First-principles data

Q: What does r²SCAN+rVV10 give for the TiO(20-1) [C2/m]/Cu2ZnGeS4(110) [I-42m] interface (remark: this method failed a lab check: work of separation)?
A: The work per unit area to separate the interface into two free surfaces is 1.99 J m⁻².

Task: estimate the r²SCAN+rVV10 result for the ThGe(100) [Fm-3m]/Ta2AlC(0001) [P6_3/mmc] interface.
Answer: work per unit area to separate the interface into two free surfaces 3.32 J m⁻², shortest distance across the interface 2.61 Å and Φ(ThGe) − Φ(Ta2AlC) -1.24 eV

Q: What does r²SCAN+rVV10 give for the La2Si2O7(011) [P2_1/c]/CaZnF4(001) [I4_1/a] interface?
A: The work per unit area to separate the interface into two free surfaces is 1.28 J m⁻², the shortest distance across the interface is 2.26 Å and the potential step due to the interface dipole is -3.02 eV.

Q: What does r²SCAN+rVV10 give for the Ti5Si4(001) [P4_12_12]/TiAl(101) [P4/mmm] interface?
A: The work per unit area to separate the interface into two free surfaces is 3.18 J m⁻², the shortest distance across the interface is 2.45 Å and the Φ(Ti5Si4) − Φ(TiAl) is 0.01 eV.